Simulation summary

Ti2Nb2CN3 (P4mm)
functional: HSEsol
atomic volume: 9.9 Å³ per atom

Al5AsSb4 (R3m), at 3 GPa
functional: PBEsol
atomic volume: 26.6 Å³ per atom

BAl2InN3P (Amm2)
functional: AM05
atomic volume: 12.4 Å³ per atom

SrPdH6 (R-3m), -0.75% uniaxial strain along [0001]
functional: PBEsol
atomic volume: 9.8 Å³ per atom